Compound & Space group & Case & Functional & Remark & Result \\
\hline
non-crystalline In–Ga–Zn oxide with [In]:[Ga]:[Zn] = 2:1:1 & - & O atom (bonded to 2 In and 1 Zn; 2.34 Å from the defect) at interstitial H (charge +1; as a hydroxyl; nearest metals Zn at 2.4 Å, Ga at 2.5 Å, In at 2.7 Å, Zn at 2.8 Å and Ga at 3.1 Å) & HSE06 on r²SCAN geometries & such values missed their lab check; a learned potential made the glass & C_Q(¹⁷O) 2.86 MHz \\
beta-silicon nitride & P6$_{3}$/m & Er substituting for Si (Er$_\text{Si}$) & DFT (r2SCAN) & the spin is unsure & unpaired electron count excluding 4f shells at charge 0 1; unpaired electron count excluding 4f shells at charge -1 0.0 \\
α-PbO2-type TiO2 with 2 B for Ti and 1 O vacancy in 16 formula units & - & lowest arrangement found, stress-free, space group P1 & r²SCAN+rVV10 & not checked against measurements; the α-PbO2-type cell's phonons weren't tested & min. lattice const. 4.584 angstrom; intermediate unit-cell dimension 4.847 angstrom; longest unit-cell edge 5.465 angstrom; volume per f.u. 30.35 Å^3; maximum atomic displacement from ideal positions 1.12 angstrom \\
pseudomorphically strained Ru thin film on an adsorbate-free cubic TaN(100) substrate & - & 1 monolayer & r²SCAN+rVV10 & depends on the slab's thickness, as the crystal is unstable; includes a change of the substrate itself; a soft, vacancy-free slab, unlike the real crystal; the slab's layers can slide, which moves energies by 0.2 eV & work function Φ 3.87 eV; minimum first-layer–substrate N distance 2.02 angstrom; first-layer Bader charge per atom -0.32 e; abs(m$_{s}$) per atom in the topmost layer, Hirshfeld partitioning 0.00 Bohr magnetons; d-band center of the topmost atomic layer (E$_{F}$ = 0) -1.15 eV \\
B4 zinc oxide & - & vacancy–H complex (V$_\text{Zn}$–H$_\text{i}$), charge 0, spin 1/2, about C1 symmetry, nucleus: Zn with 4 O at 1.94 to 2.00 Å, 2.0 Å from the atom with the most spin, the lower in isotropic coupling's size of 2 such & PBEsol on HSE06 geometries & the isotropic part lacks core polarization & isotropic hyperfine coupling constant of ⁶⁷Zn -12.2 MHz; axial hyperfine parameter b(⁶⁷Zn) (where A∥ = a + 2b) -1.61 MHz \\
NH* → H* + N* on C-precovered Rh(111) (4.0 C/nm²) & - & 1.01 nm² cell & optB88-vdW//rev-vdW-DF2 & the same calculation in rev-vdW-DF2 missed its lab check on clean surfaces' barriers & activation barrier for the back reaction starting from separately adsorbed products 0.85 eV; coverage-induced shift of the transition-state energy from its clean-surface value, both relative to the gas phase 0.35 eV \\
AuCu3-type lanthanum tristannide & - & - & r²SCAN + Boltzmann transport & this method missed its lab check; the lattice has imaginary phonons at 295 K in one or more functionals & electron mean free path λ at 295 K, from the ρλ product and the phonon-limited resistivity 3.55 nm; current-weighted electron mean free path at 295 K 3.96 nm \\
alpha-quartz silica & - & N substituting for O (N$_\text{O}$), net spin 2 μB at charge +1 and 1 μB at charge 0 & DD-r²SCAN & - & (+1/0) donor level above the valence band 3.07 eV; (+1/0) donor level below the conduction band 7.51 eV \\
previously adsorbate-free (110) face of rutile-structure SnO$_{2}$ loaded with 4.7 HCl per square nanometer & - & 1.29 nm² cell & HSE06//r²SCAN+rVV10 & sensitive to the slab's thickness & energy of the highest occupied electronic state in the slab's upper half, with the vacuum level at zero -7.60 eV; CBM of the slab's upper half vs. vacuum -5.34 eV \\
a bilayer of WSSe (Se-W-S from the bottom) on MoSSe (S-Mo-Se from the bottom) sliding from AbA BcB to AbA CaC stacking & - & sites lettered from the bottom, anions in capitals, strained to a common lattice & DFT (LDA) & not checked against measurements & lattice constant 3.186 angstrom; change in the electrostatic potential step (top vacuum minus bottom vacuum) 99.2 mV; switchable vertical polarization in 2D (half the absolute difference in areal dipole density between the two states) 0.439 pC/m; energy barrier for sliding out of AbA CaC stacking 17.39 meV per unit cell; interlayer sliding barrier per unit area starting from the AbA CaC configuration 1.978 meV/Å²; sliding barrier (out of AbA BcB stacking) 16.13 meV per unit cell \\
wurtzite Al$_{0.67}$Sc$_{0.33}$N(0001) capacitor with short-circuited Pt(111) electrodes & - & 8 cation planes thick, ordered alloy with zigzag chains of the rarer cation, fcc Pt strained to fit the film, abrupt single-domain model, with 1/3 N removed and 1/3 O added for each outermost cation at its top interface & LDA on r²SCAN+rVV10 geometries & not checked against measurements & difference in electron barrier height averaged over both contacts (upward minus downward polarisation) -0.45 eV; energy difference between polarization states (up minus down) -0.07 J/m^2 \\
gaseous InCl3(NMe3) & - & - & PBE0-D3(BJ) & - & In-Cl bond length (central atom to ligand) 2.336 angstrom; In-N bond length (central atom to ligand) 2.278 angstrom; IAO charge on the central In 0.95 e; Bader partial charge on the In centre 1.66 e \\
Cu adatom at a close-packed step on Cu(100) with Ta at alternate step-edge sites & - & - & RPBE & the added element's arrangement is assumed & energy at the lower step edge relative to the terrace -0.355 eV \\
bare Ru(0001) surface & - & reaction C3H7O* → C3H6 + O* + H* at a full inhibitor layer of isopropanol (bound by iPrOH → C3H7O* + ½ H2; 3.8 per nm²), 1.57 nm² cell & transition-state theory on r²SCAN+rVV10 & this method missed its lab check on layers' densities and losses; the saddle may be that of another motion; with estimated vibrations & log₁₀(A$_{f}$/s⁻¹) at 250 °C 13.3; common logarithm of the forward-reaction rate coefficient in s⁻¹ at 250 °C 3.0 \\
atomic F overlayer on the Al-Ir co-terminated (110) face of IrAl & - & 1.02 nm² cell & r²SCAN+rVV10//rev-vdW-DF2 & not checked against measurements & adlayer formation energy per adsorbate at 1.0/nm², with gas-phase F$_{2}$ as the reference state -3.42 eV \\
0°-aligned MoSe$_{2}$ bilayer undergoing interlayer slip from AbA-BcB to AbA-CaC stacking & - & at -4% biaxial strain, sites lettered from the bottom, anions in capitals & optB86b-vdW & not checked against measurements; sensitive to the choice of valence shells & interlayer BE 25.33 meV/Å²; energy barrier to lateral sliding of the layers 13.60 meV per unit cell; barrier height per unit area along the sliding path 1.573 meV/Å²; maximum lateral force per unit area during interlayer sliding 437 MPa \\